Calculated properties

According to r2SCAN, the (10-10) surface of CoAg (space group R-3m) (4.7 Å film) (remark: doubtful: it includes the strain energy of another functional's geometry) has an E$_{surf}$ of 1.22 J m⁻².